DFT results

Q: What does EAM (force field) give for WNi3(0001) surface (No. 194) (8.4 Å thick film)?
A: The surface formation energy is 1.69 J/m2.